Task: estimate the r²SCAN result for the (110) surface of FeBiO4 (I4_1md, No. 109) (9.7 Å slab).
Answer: surface energy σ 0.64 J/m²

Q: What does GGA-PBEsol give for the (110) surface of RuCoGa2 (Fm-3m, No. 225) (4.1 Å slab)?
A: The work function φ is 4.74 eV.

Q: What does GGA-PBEsol give for Cu on the Zn site (CuZn) (site 1 of 2) in rhombohedral Zn2GeO4 (1/12 substitution)?
A: The energy of substitution is 2.65 eV.

Task: estimate the r2SCAN+SOC result for Hg on the Zn site (HgZn) in TaRh2Zn (I4/mmm, No. 139) (1/8 substitution).
Answer: mean density of states in a window of roughly ±0.4 eV centred on E_F 0.320 states/eV per atom

Q: What does mBEEF give for InGa5AlSb7 (Cm, No. 8) (near pair)?
A: The theoretical maximum bandgap in the neighbourhood of the Fermi energy is 0.231 eV and the theoretical HOMO-LUMO energy gap ΔE_HL is 0.231 eV.

Task: estimate the r²SCAN result for the (110) surface of NbPd (P4/mmm, No. 123) (7.9 Å slab).
Answer: mean density of states in a window of roughly ±0.2 eV centred on E_F 1.047 states/eV per atom

Q: What does MACE-MPA-0 (machine-learned potential) give for a neutral In-on-As antisite in Ta4InC2As (P-6m2) (32-atom cell, from the pure elements)?
A: The formation energy E_f is 1.46 eV.

Q: What does r²SCAN give for RuAgO3 (Pmmm)?
A: The mean density of states in a window of roughly ±0.4 eV centred on E_F is 0.537 states/eV per atom.

Task: estimate the GGA-PBEsol result for Sb on the Bi site (SbBi) in LaNiBi (P6_3/mmc, No. 194) (1/12 substitution).
Answer: energy of substitution -0.75 eV

Q: What does GGA-PBEsol give for the (010) surface of MgLa2Co2 (Immm) (5.7 Å film)?
A: The mean density of states in a window of roughly ±0.2 eV centred on E_F is 0.820 states/eV per atom.

Task: estimate the r²SCAN result for Pb on the Ta site (PbTa) in γ-Ba4Ta2O9 (P6_3/m, No. 176) (1/4 substitution).
Answer: energy of substitution 10.35 eV

Task: estimate the GGA-PBEsol result for BaSrZnAl (R3m, No. 160).
Answer: mean density of states in a window of roughly ±0.4 eV centred on E_F 0.990 states/eV per atom

Q: What does r2SCAN+SOC give for the (10-10) surface of VRu3 (P6_3/mmc, No. 194) (4.7 Å slab)?
A: The mean density of states in a window of roughly ±0.2 eV centred on E_F is 1.396 states/eV per atom.

Q: What does mBEEF give for the (110) surface of RuIr5 (P4/mmm, No. 123) (3.8 Å slab)?
A: The mean density of states in a window of roughly ±0.2 eV centred on E_F is 1.866 states/eV per atom.

Task: estimate the vdW-DF3-opt2 result for the (10-10) surface of Ti3Co2Au3 (P-62m, No. 189) (5.9 Å slab).
Answer: mean density of states in a window of roughly ±0.2 eV centred on E_F 1.136 states/eV per atom

Task: estimate the vdW-DF-C09 result for a neutral Ru-site vacancy (VRu) (next to 6 Hf and 6 Ru) in HfWRuC (P-6m2, No. 187) (32-atom supercell, elemental reference states) (remark: doubtful: it includes the strain energy of another functional's geometry).
Answer: formation energy E_f 2.45 eV

Q: What does GGA-PBEsol give for a neutral Ni-site vacancy (VNi) (4-fold site) in Sr2PdNi3As4 (P-4m2, No. 115) (30-atom supercell, elemental reference states)?
A: The formation energy E_f is 0.46 eV.

Q: What does r2SCAN+SOC give for a neutral Al-site vacancy (VAl) in CaPt2AlGe (P4/nmm, No. 129) (30-atom supercell, elemental reference states) (remark: doubtful: it includes the strain energy of another functional's geometry)?
A: The formation energy E_f is 2.58 eV.

Task: estimate the r²SCAN result for the (10-10) surface of Ti2Cu3Si (P6_3/mmc, No. 194) (8.4 Å slab).
Answer: surface energy σ 2.04 J/m²

Q: What does HSE06 give for La3BiO (R-3m)?
A: The mean density of states in a window of roughly ±0.4 eV centred on E_F is 0.877 states/eV per atom.

Q: What does r²SCAN give for Co on the Ag site (CoAg) (next to 7 Ag and 3 Te) in RbAg3Te2 (P-1, No. 2) (1/18 substitution) (remark: doubtful: the result may have an error that comes from the set-up or the analysis)?
A: The average of the 10 shortest interatomic distances from the doping site is 3.012 Å.

Q: What does MACE-MPA-0 (machine-learned potential) give for Pb substituting for Sb in Yb4Rh7Sb6 (Im-3m) (1 in 24)?
A: The energy of substitution is 1.11 eV.

Q: What does GGA-PBEsol give for Rh3Al (I4/mmm, No. 139)?
A: The mean atomic volume is 13.5 Å^3/atom.

Q: What does r2SCAN+SOC give for Ni3Pd3AgBi (Amm2, No. 38)?
A: The theoretical bandgap is 0.00 eV.